Calculations on thermal (plasma-free) ALD of W on W(110), WBr5 + B2H6 chemistry (doses: 10 Pa for 2 s then 100 Pa for 10 s, with 5 s purges) with a mean-field microkinetic model on RPBE//rev-vdW-DF2 (worse than guessing on published processes) (remark: this model missed its lab check; self-limited growth, with solid W2B favoured) yield a net growth per cycle (GPC) of W at 400 °C of 3.0 atoms/nm².